## Mn3Fe3Sn2 (P-6m2)
LDA results
remark: doubtful: it includes the strain energy of another functional's geometry
formation energy from the elements: 0.2 eV per atom

## Cs2Ca2Br3Cl3 (P-3m1), 2 + 2 superlattice
BLYP results
remark: doubtful: it includes the strain energy of another functional's geometry
formation energy from the elements: -2.4 eV per atom